compound  system  method  remark  result
wz-AlN with a cation-site Sc concentration of 29.2%  zero pressure, one Al₃₄Sc₁₄N₄₈ SQS  r²SCAN+rVV10  -  average volume per cation 22.73 Å³; ratio of the c to the a lattice parameter 1.545; mean wurtzite u value 0.3922
polar orthorhombic (Pca21) HfO₂ with Ce on 12.5% of the cation sites  stress-free, one Hf₂₈Ce₄O₆₄ SQS, homogeneous ferroelectric reversal, oxygen shifting across the cation planes via the Pbcm phase  r²SCAN+rVV10  -  volume per cation at the transition state 33.36 Å³; theoretical E_gap (at the transition state) 2.2 eV
layered hexagonal (held flat) AlN with B on 8.33% of the cation sites  clamped to the wurtzite phase's (0001) plane at +1% biaxial strain, one quasi-random Al44B4N48 cell  r²SCAN+rVV10  -  average volume per cation 18.61 Å³; ratio of the c to the a lattice parameter 1.454; average biaxial film stress σ_f (compressive negative) -19.5 GPa
polar orthorhombic (space group No. 29, Pca2_1) HfO₂ containing W on 12.5% of cation sites and compensating cation-site vacancies on 6.25% of cation sites  zero pressure, one Hf₂₆W₄O₆₄ SQS  r²SCAN+rVV10  -  average volume per cation 33.17 Å³; avg. polar displacement of anions vs. ideal fluorite lattice sites 0.239 Å
tetragonal P42/nmc ZrO₂ with Sr substituting 6.25% of the cation sites and charge-compensating vacancies on 3.12% of the O sites  film constrained in plane to the (111) net of the polar phase, biaxially strained by 0%, own lowest-energy orientation, alloy modeled by one Zr₃₀Sr₂O₆₂ SQS  r²SCAN+rVV10  -  average volume per cation 34.05 Å³; average biaxial film stress σ_f (compressive negative) 0.6 GPa
magnesium- and titanium-codoped wurtzite GaN, with 8.33% and 8.33% of cation sites occupied, respectively  zero pressure, one Ga₄₀Mg₄Ti₄N₄₈ SQS  r²SCAN+rVV10  -  average volume per cation 23.00 Å³; ratio of the c to the a lattice parameter 1.615; mean wurtzite u value 0.3790
Hf₀.₅Zr₀.₅O₂:Al (Pca2₁, 12.5% cation-site substitution, 3.12% of O sites vacant for charge balance)  zero pressure, one Hf₁₄Zr₁₄Al₄O₆₂ SQS  r²SCAN+rVV10  the polar phase is strongly distorted; a more distorted form of the stress-free polar phase is lower  average volume per cation 32.87 Å³; avg. polar displacement of anions vs. ideal fluorite lattice sites 0.194 Å
polar orthorhombic (Pca21) Hf0.25Zr0.75O2  stress-free, one quasi-random Zr24Hf8O64 cell, uniform polarization reversal through the tetragonal structure  r²SCAN+rVV10  -  volume per cation at the transition state 33.76 Å³; theoretical E_gap (at the transition state) 4.8 eV
Hf₀.₅Zr₀.₅O₂:Gd (Pca2₁, 6.25% cation-site substitution, 1.56% of O sites vacant for charge balance)  film constrained in plane to the (001) net of the polar phase, biaxially strained by -3%, own lowest-energy orientation, alloy modeled by one Hf₁₅Zr₁₅Gd₂O₆₃ SQS  r²SCAN+rVV10  -  average volume per cation 33.40 Å³; average biaxial film stress σ_f (compressive negative) -5.0 GPa
calcium- and tin-codoped wurtzite GaN, with 8.33% and 8.33% of cation sites occupied, respectively  zero pressure, one Ga₄₀Ca₄Sn₄N₄₈ SQS  r²SCAN+rVV10  -  average volume per cation 24.08 Å³; ratio of the c to the a lattice parameter 1.617; mean wurtzite u value 0.3793
rock salt AlN with Zn on 6.25% of the cation sites and W on 2.08% of the cation sites  stress-free, one quasi-random Al44Zn3WN48 cell  r²SCAN+rVV10  -  average volume per cation 16.77 Å³
Hf₀.₅Zr₀.₅O₂:Al (Pca2₁, 6.25% cation-site substitution, 1.56% of O sites vacant for charge balance)  (001) film, equibiaxial strain +2%, one SQS realization, cell contents Hf₁₅Zr₁₅Al₂O₆₃  r²SCAN+rVV10  -  average volume per cation 34.18 Å³; avg. polar displacement of anions vs. ideal fluorite lattice sites 0.212 Å; average biaxial film stress σ_f (compressive negative) 7.4 GPa
Pca21-phase HfO₂ doped with 6.25% Al and 3.12% Si (cation-site basis) and containing 1.56% compensating O vacancies (O-site basis)  0 GPa, one Hf₂₉Al₂SiO₆₃ quasirandom supercell, spatially uniform +P to −P switching, tetragonal pathway  r²SCAN+rVV10  the tetragonal structure is distorted  volume per cation at the transition state 32.95 Å³; theoretical E_gap (at the transition state) 4.1 eV
HfO₂:Sr (Pca2₁, 3.12% cation-site substitution, 1.56% of O sites vacant for charge balance)  (001) film, equibiaxial strain -1%, one SQS realization, cell contents Hf₃₁SrO₆₃  r²SCAN+rVV10  -  average volume per cation 32.90 Å³; avg. polar displacement of anions vs. ideal fluorite lattice sites 0.290 Å; average biaxial film stress σ_f (compressive negative) -4.8 GPa
rock-salt Al₀.₇₅Sc₀.₂₅N co-doped with 2.08 at.% Ca and 2.08 at.% Hf (cation basis)  zero pressure, one Al₃₄Sc₁₂HfCaN₄₈ SQS  r²SCAN+rVV10  -  average volume per cation 18.56 Å³
wz-AlN with a cation-site Dy concentration of 4.17%  0 GPa, one Al₄₆Dy₂N₄₈ quasirandom supercell, spatially uniform +P to −P switching through P6_3/mmc  r²SCAN+rVV10  4f levels left out  volume per cation at the transition state 20.13 Å³; c/a ratio at the transition state 1.291; theoretical E_gap (at the transition state) 3.6 eV
polar orthorhombic (space group No. 29, Pca2_1) HfO₂ containing V on 12.5% of cation sites and compensating cation-site vacancies on 3.12% of cation sites  zero pressure, one Hf₂₇V₄O₆₄ SQS  r²SCAN+rVV10  -  average volume per cation 33.09 Å³; avg. polar displacement of anions vs. ideal fluorite lattice sites 0.211 Å
wz-ZnO with a cation-site Mg concentration of 66.7%  (0001) film, equibiaxial strain -2%, one SQS realization (Mg₃₂Zn₁₆O₄₈), lowest unconstrained path found for polarization switching in 48 f.u.  r²SCAN+rVV10  -  volume per cation at the transition state 23.45 Å³; c/a ratio at the transition state 1.665; theoretical E_gap (at the transition state) 2.9 eV
magnesium- and tantalum-codoped wurtzite AlN, with 25% and 12.5% of cation sites occupied, respectively  (0001) film, equibiaxial strain +2%, one SQS realization, cell contents Al₃₀Mg₁₂Ta₆N₄₈  r²SCAN+rVV10  -  average volume per cation 23.04 Å³; ratio of the c to the a lattice parameter 1.505; mean wurtzite u value 0.3961; average biaxial film stress σ_f (compressive negative) 5.9 GPa
wz-AlN with a cation-site Cr concentration of 33.3%  0 GPa, one Al₃₂Cr₁₆N₄₈ quasirandom supercell, spatially uniform +P to −P switching through P6_3/mmc  r²SCAN+rVV10  an electronic state is unsure  volume per cation at the transition state 20.46 Å³; c/a ratio at the transition state 1.317
layered hexagonal (held flat) GaN with Sc on 8.33% of the cation sites  clamped to the wurtzite phase's (0001) plane at -3% biaxial strain, one quasi-random Ga44Sc4N48 cell  r²SCAN+rVV10  -  average volume per cation 24.44 Å³; ratio of the c to the a lattice parameter 1.878; average biaxial film stress σ_f (compressive negative) -16.8 GPa
HfO₂ (polar orthorhombic, No. 29) doped with Sc and Ta on 6.25% and 6.25% of the cation sites respectively  zero pressure, one Hf₂₈Sc₂Ta₂O₆₄ SQS  r²SCAN+rVV10  -  average volume per cation 32.91 Å³; avg. polar displacement of anions vs. ideal fluorite lattice sites 0.286 Å
monoclinic ZrO₂, space group P21/c, doped with calcium (3.12% of cation sites) and containing 1.56% compensating oxygen vacancies  film constrained in plane to the (111) net of the polar phase, biaxially strained by +3%, own lowest-energy orientation, alloy modeled by one Zr₃₁CaO₆₃ SQS  r²SCAN+rVV10  -  average volume per cation 34.56 Å³; average biaxial film stress σ_f (compressive negative) 0.9 GPa
polar orthorhombic (Pca21) Hf0.5Zr0.5O2  (001) film at -2% biaxial strain, one quasi-random Hf16Zr16O64 cell, uniform polarization reversal through the tetragonal structure  r²SCAN+rVV10  -  volume per cation at the transition state 32.63 Å³; theoretical E_gap (at the transition state) 4.8 eV